Si (space group Fd-3m), Cd on Si's site at the 30° Shockley partial, Burgers vector 1/6⟨112⟩, line along ⟨110⟩, glide plane (111), core structure: glide set, with its core atoms paired along the line, one defect per 15.4 Å of line; r²SCAN (remark: not checked against measurements); charge transition level ε(0/-1) at the dislocation core, relative to the bulk VBM 0.59 eV; (+1/0) transition level above the bulk valence band maximum for the defect in bulk material 0.07 eV; (0/-1) transition level above the bulk valence band maximum for the defect in bulk material 0.30 eV; (-1/-2) transition level above the bulk valence band maximum for the defect in bulk material 0.63 eV
carborundum (SiC) (space group P6_3mc), Nb substituting for Si at the C-core basal-plane 30° Shockley partial, 4H polytype, Burgers vector 1/3⟨1-100⟩, line along ⟨11-20⟩, glide plane (0001), core structure: glide set, with its core atoms paired along the line, one defect per 12.3 Å of line; r²SCAN (remark: not checked against measurements); charge transition level ε(+1/0) at the dislocation core, relative to the bulk VBM 0.98 eV; charge transition level ε(0/-1) at the dislocation core, relative to the bulk VBM 1.01 eV; (+1/0) transition level above the bulk valence band maximum for the defect in bulk material 1.78 eV; (0/-1) transition level above the bulk valence band maximum for the defect in bulk material 2.43 eV
GaAs (space group F-43m), Fe on Ga's site at the perfect screw dislocation, Burgers vector 1/2⟨110⟩, line along ⟨110⟩, core structure: glide set, reconstructed with a double period, one defect per 16.0 Å of line; r²SCAN (remark: not checked against measurements); charge transition level ε(0/-1) at the dislocation core, relative to the bulk VBM 0.25 eV; (0/-1) transition level above the bulk valence band maximum for the defect in bulk material 0.48 eV
indium monophosphide (InP) (space group F-43m), O substituting for P at the In core of a 30° Shockley partial, Burgers vector 1/6⟨112⟩, line along ⟨110⟩, glide plane (111), core structure: glide set, with its core atoms paired along the line, one defect per 16.7 Å of line; r²SCAN (remark: not checked against measurements); (+1/0) transition level above the bulk valence band maximum for the defect in bulk material 0.87 eV